Computed values

Crystal & Symmetry & Theory & Vibrational free energy (50 K) [meV/atom] & Vibrational free energy (100 K) [meV/atom] & Vibrational free energy (200 K) [meV/atom] & Vibrational free energy (298 K) [meV/atom] & Vibrational free energy (600 K) [meV/atom] & Vibrational free energy (1000 K) [meV/atom] \\
\hline
Mg$_2$Cs$_3$Cl$_7$ & I4/mmm, no. 139 & r²SCAN+rVV10 & 25 & 19 & -5 & -40 & -191 & -452 \\
BaP$_4$O$_{11}$ & P2$_1$/c, no. 14 & r²SCAN & 96 & 94 & 84 & 67 & -13 & -170 \\
K2PdF6 & P-3m1 & r²SCAN & 47 & 44 & 28 & 3 & -112 & -323 \\
KAsO3 & P212121 & r²SCAN & 64 & 60 & 45 & 22 & -85 & -281 \\